crystal & symmetry & system & functional & remark & result \\
\hline
4H-SiC & P6$_3$mc & substitutional technetium impurity at the silicon site, 4H polytype, charge +1, spin 1, on the quasi-cubic site of Si, about C3v symmetry, nucleus: Tc with 4 C at 1.97 to 1.99 Å, part of the defect and with the most spin & hybrid DFT (HSE06) & not checked against measurements & eQV_zz/h for the technetium-99 nucleus -6.35 MHz; nuclear quadrupole coupling asymmetry η 0.00 \\
a single Bi adatom at a close-packed step of Pt(100) & - & - & r2SCAN+rVV10 & the program warned about an electronic state & energy change on moving from the terrace to the foot of the step 0.032 eV \\
amorphous SiO2 with 4.1 OH per nm² & - & band of the antisymmetric Si-O stretch of O bonded to two Si (mixed with the O-C stretch of CH3 bonded to O; one mode per cell) at the reacting site after the step O-H* + Si(nPr)(OMe)3 → O-Si(OMe)3* + C3H8, 1.5 nm² cell & DFT (PBEsol) & not checked against measurements; one small patch, and a learned potential made the glass; the product may have lower forms & IR band intensity per simulation cell (electric field along the surface normal) 50 km/mol \\
the reaction MeCpH* → (MeCp)* + H* on Si-terminated ZrSi2(021) (axes c < a < b) & - & MeCpH: 1-methylcyclopentadiene & r2SCAN+rVV10//rev-vdW-DF2 & the same calculation in rev-vdW-DF2 missed its lab check & barrier height from the adsorbed reactant to the transition state 0.85 eV; energy of the activated complex relative to the reactant in the gas phase -0.86 eV \\
monoclinic HfO$_2$ & P2$_1$/c & complex formed by a substitutional calcium impurity at the hafnium site and a hydrogen interstitial defect, ground-state configuration in each charge state & hybrid DFT (HSE06) & the pair may not be bound; not checked against measurements & (-/3-) thermodynamic transition level above the valence band edge 4.60 eV; pressure coefficient of the energy separation from the VBM up to the (-1/-3) level 13 meV/GPa; pressure derivative of the (-1/-3) level depth below the conduction-band minimum -12 meV/GPa \\
thermal ALD of CoSi$_2$ on Co/Si-terminated CoSi$_2$(110) using Co$_2$(CO)$_8$ and then SiH$_3$CH$_3$ & - & doses: 10 Pa for 2 s then 100 Pa for 10 s, with 5 s purges & a mean-field microkinetic model on optB88-vdW//rev-vdW-DF2 (worse than guessing on published processes) & this model missed its lab check; growth from the precursor alone may be false; the model has no sink for the precursor's carbon, so any that stays limits growth; saturation is unsure, as dense layers rebuild the surface; no growth of CoSi2, with solid C favoured; that may be false, as this functional puts deposition too far uphill; not yet steady & net per-cycle Co growth at 200 °C 0.023 atoms/nm²; net per-cycle Si growth at 200 °C 0.0055 atoms/nm² \\
RuCl2(CO)3 adsorbed on Al-terminated RuAl(100) precovered with 1.9 CH3CH(CH2)CH3 per nm² & - & 1.07 nm² cell & r2SCAN+rVV10//rev-vdW-DF2 & the same calculation in rev-vdW-DF2 missed its lab check on clean surfaces; it may split as it lands & surface binding energy of the adsorbate, E$_b$ (negative if bound) -4.55 eV \\
the reactant complex of the gas-phase protolysis W(CH3)5(NH2) + NH3 → W(CH3)4(NH2)2 + CH4 & - & singlet & PBE0-D3(BJ)//ωB97X-D3(BJ) & not checked against measurements & relative enthalpy ΔH at 298 K (isolated reactants taken as zero) -31.6 kJ/mol \\
interstitial H near the interface of ZrO$_2$/SiO$_2$ on Si(001) & - & 1.4 Å into the amorphous SiO2 from interface 2, the first interface of SiO2 with ZrO2, bonded to 1 O at charge +1, bonded to 3 Zr at charge -1, Fermi level at the VBM of Si, against H2 molecules & HISS & one site in one model; not checked against measurements & E^f (q = +1) -0.46 eV \\
amorphous oxide with a metal composition of In:Ga:Zn = 3:1:2 & - & O atom (of a hydroxyl; neighbours In at 2.21 Å (which has 5 O), In at 2.26 Å (6 O), In at 2.37 Å (6 O); H at 0.966 Å; 0.97 Å from the defect) at interstitial H (charge +1; as a hydroxyl; nearest metals Ga at 2.7 Å, In at 2.8 Å, In at 2.8 Å, In at 2.8 Å and Zn at 2.9 Å), 1 eV broadening, energies calibrated against the measured ZnO peak & r2SCAN with a full core hole & not checked against measurements; a learned potential made the glass; includes a lasting rearrangement of the glass & O K-edge absorption cross section at the 1st of 4 peaks 1.37 Mb; peak absorption cross section at the oxygen K edge (2nd peak out of 4) 0.72 Mb; maximum cross-section of the 3rd of 4 peaks in the O K-edge absorption spectrum 0.57 Mb; O K-edge NEXAFS peak height (absolute cross section, 4th of 4 peaks) 0.42 Mb \\
the reaction Al(N(CH3)2)Cl2* → AlCl2* + N(CH3)2* on Al-terminated NiAl(100) & - & - & rev-vdW-DF2 & this method puts whole depositions too far uphill & reaction energy E$_{rxn}$, non-interacting separate adsorbates 0.28 eV \\
breaking of the Si-N bond by F⁻(aq) in silicon nitride modeled as the cluster Si(NH$_2$)$_2$(OH)-NHSiH$_3$ & - & associative pathway, 6 additional explicit waters, etchant concentration 1 mol/L & LC-ωPBE-D3(BJ)/SMD//B3LYP-D4 & this method missed its lab check; ωB97M-V's Si-N barriers are far below those from measured etch rates & free energy of activation ΔG$_{act}$ (25 °C, max. rise from reactants or any prior minimum) 48.1 kJ/mol; log10 of the Eyring rate constant per bond (s⁻¹) at 25 °C and 1 M etchant 4.4 \\
zincblende GaP & - & complex formed by a substitutional oxygen impurity at the phosphorus site and a substitutional silicon impurity at the gallium site, charge -1, spin 1/2, about C1 symmetry, nucleus: Ga with 3 P at 2.42 to 2.57 Å and 1 Ga at 2.81 Å, with the most spin & hybrid DFT (HSE06) & this charge is never the stable one; the isotropic part lacks core polarization & smallest-magnitude principal value of the ⁶⁹Ga hyperfine tensor 2460 MHz; ⁶⁹Ga A-tensor eigenvalue of intermediate magnitude 2472 MHz; principal value of A(⁶⁹Ga) with the greatest magnitude 2514 MHz \\
(11$\bar{2}$0) surface of α-AlF$_3$ & - & reaction Al(TMEDA)* + 3 F* → Al vacancy + AlF3(TMEDA)(g) (TMEDA = tetramethylethylenediamine) at a top Al atom (originally bonded to 5 F), in-plane supercell area: 1.39 nm2 & r2SCAN+rVV10 & not checked against measurements & energy cost of releasing the etch product from the surface into the gas phase 5.13 eV \\
a-InZnO (In:Zn = 1:3) & - & Zn atom (bonded to 4 O; 2.44 Å from the defect) at two interstitial H from a split H2 (charge 0; as one H on metal and a hydroxyl; the metals nearest to either H are Zn at 1.6 Å, Zn at 2.3 Å, Zn at 2.4 Å, Zn at 2.4 Å and Zn at 2.6 Å) & DFT (r2SCAN) & such values missed their lab check; a learned potential made the glass & ⁶⁷Zn C_Q -13.9 MHz; asymmetry parameter of the nuclear quadrupole interaction 0.61 \\
N on O's site near the interface of amorphous Al2O3 on amorphous InGa3Zn2O8 & - & 0.2 Å into the amorphous InGa3Zn2O8 from interface 1 & DFT (r2SCAN) & one site in one model; shallow levels aren't counted; a nearby site is lower; a lower state of another sort isn't counted; includes a wider rearrangement of the stack; a more oxidized form may be more stable & stable charge state at the VBM of amorphous InGa$_3$Zn$_2$O$_8$ 5 e; stable defect charge for the Fermi level at the bottom of the conduction band of amorphous InGa$_3$Zn$_2$O$_8$ -1 e \\
HfZrO$_4$ & Pc & complex formed by a substitutional gallium impurity at the hafnium site and a substitutional lanthanum impurity at the zirconium site, spin-1/2 center of approximate C1 symmetry in the -1 charge state, polar o-phase, Hf and Zr ordered on alternate (001) planes & r2SCAN on HSE06 geometries & this charge is never the stable one & summed spin population Σρ(Ga) 0.00 electrons; summed spin population Σρ(Hf) -0.01 electrons; summed spin population Σρ(La) 0.02 electrons; summed spin population Σρ(O) 1.01 electrons; summed spin population Σρ(Zr) -0.02 electrons \\
zinc-blende SiC (3C, F-43m) with 3.12% Ti substitution on the C sublattice (1.5×10²¹ dopants/cm³) & - & neutral dopants in a periodic supercell, lattice constants fixed at the undoped r2SCAN values, 3m site symmetry, without SOC & HSE06 on r2SCAN geometries & not checked against measurements & center of the conduction-band Ti d level relative to the valence band edge 4.15 eV; energy above the valence band edge of the bottom of the conduction-band Ti d level 4.00 eV; upper edge of the Ti d level in the conduction band relative to the VBM 4.29 eV; occupied fraction of the conduction-band titanium d level 0.0 %; dopant (Ti) contribution to the Ti d level within the conduction band (CB) 44 % \\
threefold-coordinated Si with two C and one O neighbours near the SiO$_2$/3C-SiC(001) interface & - & 0.7 Å into the 3C-SiC from interface 1, total charge 0, reaction: Si• + H2 → Si-H + H & RPBE & one path at one site in one model; the same calculation in HSE06 missed its lab check & E$_{TS}$ − E$_{IS}$ 0.86 eV \\
a-GaZnO (Ga:Zn = 1:2) & - & Zn atom (bonded to 4 O; 3.63 Å from the defect) at an O vacancy holding two H (charge 0; as two H on metals; the missing O was bonded to 1 Ga and 3 Zn; nearest metals Ga at 1.7 Å, Zn at 2.2 Å, Zn at 2.4 Å, Zn at 2.5 Å and Zn at 3.3 Å) & DFT (r2SCAN) & not checked against measurements; a learned potential made the glass; includes a lasting rearrangement of the glass; with the core hole its sign may differ & initial-state Zn 1s core-level shift (CLS) from the mean Zn binding energy in the defect-free film -0.15 eV; Zn 1s BE shift (initial state only, same atom, defective minus pristine) -0.05 eV \\
2H-MoSe2 & P63/mmc & interstitial Pt & hybrid DFT (HSE06) & - & distance between Pt and its nearest neighbor Se in the 0 charge state 2.31 Å \\
dissociation of adsorbed Rh(hfac)(CO)$_2$ into adsorbed Rh(hfac)(CO) and adsorbed CO on Rh(111) carrying 11.4 preadsorbed Al atoms per nm² & - & 1.57 nm² cell, hfac: hexafluoroacetylacetonate & harmonic transition-state theory on RPBE//rev-vdW-DF2 & the surface itself rearranges; it may split as it lands; the layer has a lower arrangement that the search missed; the search may have missed a lower arrangement of the layer; may be too fast, as any rise to the separated fragments isn't counted & 200 °C forward rate constant, log10(k/s⁻¹) 6.6; 300 °C forward rate constant, log10(k/s⁻¹) 7.6; 400 °C forward rate constant, log10(k/s⁻¹) 8.4 \\
alpha-Al$_2$O$_3$ & R$\bar{3}$c & complex formed by a substitutional carbon impurity at the oxygen site and a substitutional carbon impurity at the oxygen site, charge +1, spin 1/2, about C1 symmetry, nucleus: Al with 3 O at 1.74 to 1.80 Å and 2 C at 2.02 to 2.06 Å, 2.02 Å from the atom with the most spin & hybrid DFT (HSE06) & the isotropic part lacks core polarization & ²⁷Al Fermi contact coupling A$_{iso}$ 16.3 MHz; axial part b of the aluminum-27 hyperfine interaction (A∥ = A$_{iso}$ + 2b) 2.69 MHz \\
thermal ALD of CuAl on Al/Cu-terminated η2-CuAl(001) (axes b < c < a) from Cu(P(CH3)3)(acac), then AlCl3, then H2 & - & doses: 10 Pa for 2 s then 100 Pa for 10 s then 100 Pa for 10 s, with 5 s purges, acac: acetylacetonate & a mean-field microkinetic model on optB88-vdW//rev-vdW-DF2 (worse than guessing on published processes) & this model missed its lab check; growth from the precursor alone may be false; the model has no sink for the precursor's carbon, so any that stays limits growth; saturation is unsure, as dense layers rebuild the surface; no growth of CuAl, with solid Al2O3 favoured; that may be false, as this functional puts deposition too far uphill; not yet steady & net per-cycle Al growth at 300 °C -0.017 atoms/nm²; net per-cycle Cu growth at 300 °C 0.00 atoms/nm² \\